At the vdW-DF-cx level, the (001) surface of LiO2 (Pbca) (11.0 Å film) shows an ionization potential (IP) of 4.97 eV.